Calculated properties

pristine (-111) facet of m-ZrO2, Zn atom (bonded to 2 C, and to 2 O of the surface) of intact adsorbed ZnEt2, coverage 0.75 per nm²
functional: r2SCAN+rVV10
shortest bond length Zn-C: 1.99 Å
longest bond length Zn-C: 2.03 Å
shortest bond length Zn-O (to the surface): 2.09 Å
longest bond length Zn-O (to the surface): 2.24 Å
height above the adsorbate-free surface's top heavy atom: 1.2 Å

AlN(0001) surface with three F atoms per four surface Al atoms, Zn atom (bonded to 2 C, and to F and 2 Al of the surface) of intact adsorbed ZnEt2, coverage 1.00 per nm²
functional: r2SCAN+rVV10
remark: the slab has an unscreened polarization field; at best metastable, as a reacted form is lower; a bond of the surface opens
shortest bond length Zn-C: 1.96 Å
longest bond length Zn-C: 1.98 Å
bond length Zn-F (to the surface): 2.08 Å
bond length Zn-Al (to the surface): 2.65 Å
height above the adsorbate-free surface's top heavy atom: 0.3 Å